First-principles data

With Stillinger-Weber (force field), we obtain for the (010) surface of Cd4S3Se [Cm] (10.6 Å film) a surface energy of 0.88 J/m2. Calculations on cubic CuAg₃I₄ [#215] with PBEsol0 (remark: doubtful: the pseudopotential, basis or grid may have caused an error) yield a computed band gap of 2.66 eV. With DFT (PBEsol), we obtain for silicon-site cerium in willemite-II Si₃N₄ (1 in every 24 substituted) a lattice constant a of 6.520 Å, a mean distance from the doped site to its 4 nearest neighbours of 2.153 Å and a change in volume per atom of 3.047 %. With rev-vdW-DF2, we obtain for a 2D form of rhombohedral GeBi₂Te₄ [#166] (2-layer slab) an electron affinity of 4.39 eV. Calculations on monoclinic Ga₂Al₂GeO₈ [#12] with DFT (PBEsol) yield an energy of formation of -2.34 eV/atom. Calculations on a neutral aluminum vacancy in trigonal Ga₂AlPAs₂ [#156] (pure-element reservoirs, 24-atom supercell) with PET-OMat-S (machine-learned potential) yield a defect formation energy of 3.72 eV. Calculations on monoclinic Al₅GaP₂As₃Sb [#8] with r2SCAN meta-GGA yield a volume of 23.0 Å³/atom. Calculations on monoclinic HfTi₂(100) surface [#12] (4.8 Å slab) with PET-MAD-S 1.6 (machine-learned potential) yield a surface energy of 1.83 J/m2. With r2SCAN meta-GGA, we obtain for gallium-site cadmium (site 2 of 4) in trigonal Ga₄N₃P [#156] (1 in every 16 substituted) a lattice constant a of 3.340 Å, a lattice constant c of 11.25 Å, a mean distance from the doped site to its 3 nearest neighbours of 2.210 Å and a change in volume per atom of 1.606 %. Calculations on a neutral gallium vacancy in orthorhombic GaAl₇ [#65] (supercell of 32 atoms) with DFT (PBEsol) yield a mean outward shift of the defect site's first shell of neighbours of -0.063 Å and a largest shift of a host atom of 0.141 Å. With DFT (PBE), we obtain for φ-AgIn2 [I4/mcm] a density of states within about 0.2 eV of the Fermi level of 0.416 states/eV per atom. Calculations on the (100) surface of Ag2GeS3 [Cmc21] (5.8 Å film) with DFT-LDA yield an ionization energy of 5.85 eV. Calculations on rhombohedral ZrTaC₂(11-20) surface [#166] (6.4 Å slab) with DFT (PBE) yield a work function of 3.70 eV. With SCAN, we obtain for a film with its surfaces parallel to the (110) planes of SrS (~8 Å thick, outermost Sr replaced by Ba) a computed band gap of 2.57 eV. With HSE06 hybrid DFT, we obtain for rhombohedral ScInAl₂O₆ [#146] a computed band gap of 5.16 eV. Calculations on orthorhombic NiBiP(100) surface [#29] (12.0 Å slab) with DFT (PBEsol) yield a mean distance to the nearest neighbour of 2.361 Å, a distance between the film's outermost nuclei of 10.83 Å and a shortest distance between two atoms of 2.163 Å. With DFT (PBEsol), we obtain for a neutral silicon vacancy (site 2 of 3) in monoclinic Ti₄Si₃Ge [#10] (pure-element reservoirs, 32-atom supercell) a defect formation energy of 2.12 eV. With r2SCAN+rVV10, we obtain for a 2D form of monoclinic HfTaPtSe₆ [#8] (1L) (remark: doubtful) a density of states within about 0.2 eV of the Fermi level of 0.413 states/eV per atom. Calculations on a neutral oxygen vacancy (site 3 of 3) in low-temperature Li₃AsO₄ (pure-element reservoirs, 32-atom supercell) with DFT (PBE) (remark: doubtful: it includes the strain energy of another functional's geometry) yield a defect formation energy of 2.99 eV. With vdW-DF, we obtain for neutral molybdenum on the ruthenium site in cubic V₂MoRu [#225] (supercell of 32 atoms) a density of states within about 0.4 eV of the Fermi level of 0.604 states/eV per atom. Calculations on sulfur-site nitrogen in 2H-TaS₂ (1 in every 16 substituted) with optB88-vdW (remark: doubtful: it includes the strain energy of another functional's geometry) yield a substitution energy of 1.30 eV. With DFT (PBE), we obtain for rhombohedral In₄NP₂As(11-20) surface [#160] (6.1 Å slab) an ionization energy of 4.99 eV. With DFT (PBE), we obtain for the (110) surface of rock-salt ZrN [Fm-3m] (4.8 Å film) a work function of 3.17 eV. In the lab, ZrN (Fm-3m) shows a work function of 3.9 eV. Calculations on rhombohedral CdSnSeTe(11-20) surface [#160] (4.3 Å slab) with DFT-LDA yield an ionization energy of 5.26 eV.